At the r2SCAN level, cesium magnesium iodide (CsMgI3) in P63/mmc shows an atomic volume of 42.0 Å3/atom.
According to HISS+SOC, a slab model of the (001) surface of Mg2Zr2Zn intermetallic (about 10 Å thick (on the ordered crystal's own axes), with Cd for the outermost Mg) has a calculated electronic band gap of 0.00 eV.
According to SevenNet-l3i5 (machine-learned potential), a neutral Cr monovacancy in Cu2Cr3AsS8 in R-3m (28-atom cell, from the pure elements) has a defect formation energy of 3.52 eV.
According to PBEsol, a neutral Na vacancy (site 1 of 2) in Na2PbCdCl6 in R3 (30-atom cell) (remark: doubtful) has a total spin magnetic moment of the cell of 0.327 μB and a highest spin magnetic moment among all atomic sites of 0.037 μB.
At the MACE-MPA-0 (machine-learned potential) level, Ge3O4 in Pbam (remark: doubtful: it relaxed to a cell whose proportions differ from the given one's by over 8%) shows an atomic volume of 13.7 Å3/atom.
According to r2SCAN, Zn at the Ge position in titanium germanide (Ti3Ge) in Pm-3n (1 in 8) has a unit-cell edge length a of 5.034 Å, a mean distance between the dopant and its 12 nearest neighbours of 2.828 Å and a relative change in mean atomic volume of 0.060 %.
At the r²SCAN+SOC level, protactinium phosphide (PaP2) in P4/nmm shows an electronic density of states near the Fermi level (within about 0.4 eV) of 0.688 states/eV per atom.
At the LDA level, a (110) film of HgZnS2 (about 8 Å thick (on the ordered crystal's own axes), with Te for the outermost S) shows a VBM depth below vacuum of 5.41 eV.
According to r2SCAN, a slab model of the (101) surface of Mg3Zr4 intermetallic (about 9 Å thick ({771} on the underlying cubic axes), with In for the outermost Mg) has an E_vac − E_F of 3.48 eV.
According to r2SCAN, CoNiCu3 intermetallic in R3m has an atomic volume of 11.1 Å3/atom.
At the PBEsol level, W at the Sc position in ScFe4Ga intermetallic in F-43m (1 in 4) shows a substitutional energy of 1.10 eV.
At the PET-OMAD-S (machine-learned potential) level, a neutral Ru monovacancy (14-fold site) in Hf5Ru6Sn intermetallic in Immm (24-atom cell, from the pure elements) shows a defect formation energy of 1.97 eV.
At the r2SCAN level, ZrNi5Al4 intermetallic in P4/mmm shows a unit-cell edge length a of 2.899 Å and a c-axis length of 14.96 Å.
According to PBEsol, Mo at the Ca position in ilmenite-type CaSnO3 (1 in 8) (remark: doubtful: the moment doesn't fit the electron count, so bands are partly filled on this k-mesh) has a total spin magnetic moment of the cell of 2.963 μB and a highest spin magnetic moment among all atomic sites of 1.827 μB.
At the LDA level, the (110) surface of CuBO2 in I-42d (12.2 Å film) shows an electron affinity (EA) of 4.03 eV.
According to HSE06@PBE, the (11-20) surface of HgZn2Te3 in P3m1 (6.6 Å film) has an electron affinity (EA) of 3.54 eV.
At the r2SCAN level, Mg at the Al position in β1-Cu3Al (1 in 8) (remark: doubtful) shows a substitutional energy of 0.58 eV.
According to r2SCAN, a (110)-oriented surface of Ca2PtAu intermetallic in P21/m (10.2 Å film) has a surface energy σ of 1.08 J m-2.
According to HSEsol, a free-standing 2D crystal of InSeF in C2/m (2 layers) has a calculated minimum direct energy gap of 2.491 eV.
At the HSE06 level, a (100)-oriented surface of magnesium nickel silicide (MgNiSi) in P4/nmm (5.8 Å film) shows a calculated electronic band gap of 0.00 eV.
According to r2SCAN, YRuPdSi2 in I-4m2 has a unit-cell edge length a of 4.058 Å and a c-axis length of 10.04 Å.
According to SOGGA, a (100)-oriented surface of rubidium palladium hydride (Rb2PdH4) in I4/mmm (12.0 Å film) has a calculated minimum direct energy gap of 2.578 eV.
At the PBEsol level, sodium silver chloride (Na2AgCl3) in I4/mmm shows a B_0 of 35 GPa.
According to r2SCAN, a (11-20)-oriented surface of sodium terbium sulfide (NaTbS2) in R-3m (4.0 Å film) has a calculated electronic band gap of 1.23 eV.
According to PBEsol, a (11-20)-oriented surface of sodium beryllium antimonide (NaBeSb) in P63/mmc (8.3 Å film) has a calculated minimum direct energy gap of 1.329 eV.
According to mBJ, Mg2Al3GaS4Se4 in P1 has a m_e* of 0.39 m_0.
According to PBEsol+DMFT, Cd at the Mn position in VMn2Al5 intermetallic in I4/mmm (1 in 8) has a maximum long-time d-shell magnetic moment in the paramagnetic phase of 2.320 μB and a maximum short-time (τ = 0) d-shell moment of 2.784 μB.
According to PBEsol, ordered Ga0.75Al0.25As(11-20) surface in P3m1 (10.0 Å film) has an electron affinity (EA) of 3.99 eV.
According to PET-OMat-S+D3(BJ) (machine-learned potential), a (010)-oriented surface of indium gallium telluride (InGaTe3) in Cc (6.4 Å film) has a surface energy σ of 0.38 J m-2.
At the r²SCAN+rVV10 level, cadmium cobalt fluoride (CdCo2F6) in P-31m (remark: doubtful: it includes the strain energy of another functional's geometry) shows an enthalpy of formation of -2.32 eV/atom.
According to r²SCAN+D3(BJ)-ATM+SOC, a (100)-oriented surface of LaRhSn3 intermetallic in I4mm (9.5 Å film) (remark: doubtful: it includes the strain energy of another functional's geometry) has a surface energy σ of 0.95 J m-2.
At the HSE06 level, a (100)-oriented surface of Co2Pt intermetallic in C2/m (11.6 Å film) (remark: doubtful: it includes the strain energy of another functional's geometry) shows a surface energy σ of 1.56 J m-2.